DFT results

hybrid DFT (HSE06) gives a lead-for-bismuth substitution (PbBi) in YTl2BiS4 [P2/m] (substitution level 1/4) an energy of substitution of 0.72 eV.
PET-OMat-S (machine-learned potential) predicts that a copper-for-nickel substitution (CuNi) (site 2 of 7) in PdNi7Ge4 [Pm] (substitution level 1/14) has an energy of substitution of 0.56 eV.
DFT (r2SCAN) gives a cadmium-for-indium substitution (CdIn) (site 8 of 8) in ordered InAs0.625Sb0.375 [Pm] (substitution level 1/16) an energy of substitution of 0.74 eV.
DFT-PBEsol predicts that a calcium-for-yttrium substitution (CaY) (14-fold site) in Y5Ir3 [P63/mcm] (substitution level 1/20) has an energy of substitution of 0.64 eV.
hybrid DFT (HSE06) gives a silicon-for-arsenic substitution (SiAs) in Ni5GaAs [P4/mmm] (substitution level 1/4) an energy of substitution of -0.12 eV.
hybrid DFT (HSE06) gives a gallium-for-cobalt substitution (GaCo) in RhCoAl2 [Fm-3m] (substitution level 1/8) an energy of substitution of 2.40 eV.
hybrid DFT (HSE06) gives a selenium-for-phosphorus substitution (SeP) in Pd5CdP [P4/mmm] (substitution level 1/4) an energy of substitution of 1.15 eV.
DFT (LDA) predicts that a scandium-for-zinc substitution (ScZn) in LiNbO3-type zinc metatitanate (substitution level 1/8) (remark: doubtful: it includes the strain energy of another functional's geometry) has an energy of substitution of -4.28 eV.
r2SCAN+rVV10 predicts that a scandium-for-gallium substitution (ScGa) (2-fold site) in iron trigallide [P42/mnm] (substitution level 1/24) has an energy of substitution of -0.18 eV.
hybrid DFT (HSE06) gives an arsenic-for-sulfur substitution (AsS) (next to 1 Cu, 1 Mn and 2 Zr) in CuMnZrS4 [Imma] (substitution level 1/16) (remark: doubtful: it includes the strain energy of another functional's geometry) an energy of substitution of 2.13 eV.
MACE-MPA-0 (machine-learned potential) gives an indium-for-iron substitution (InFe) in L10 NiFe (substitution level 1/16) an energy of substitution of 0.71 eV.
PET-OMat-S (machine-learned potential) predicts that a platinum-for-silver substitution (PtAg) in AgCu6 [R-3] (substitution level 1/4) has an energy of substitution of -0.90 eV.
SevenNet-l3i5 (machine-learned potential) predicts that a tin-for-gallium substitution (SnGa) (site 2 of 2) in Ga3Al4BN8 [Cm] (substitution level 1/12) has an energy of substitution of 2.37 eV.
r2SCAN+D3(BJ) predicts that a sulfur-for-fluorine substitution (SF) in Cs3TeO3F3 [R3] (substitution level 1/9) has an energy of substitution of 4.75 eV.
hybrid DFT (HSE06) gives a strontium-for-rubidium substitution (SrRb) in Rb2HgSnTe4 [I-42m] (substitution level 1/8) (remark: doubtful) an energy of substitution of -0.61 eV.
DFT-PBEsol predicts that a palladium-for-cobalt substitution (PdCo) in CsCl-type cobalt monosilicide (substitution level 1/16) has an energy of substitution of 1.12 eV.